Calculated properties

Within HISS, Mg3MoN4 (001) (space group C2/m) (12.1 Å film) is found to have a CBM depth below vacuum of 1.56 eV.
Within HSE06, FeLaMnSi2 (100) (space group I-4m2) (4.0 Å film) is found to have a magnetization M of 1.33 μB/atom.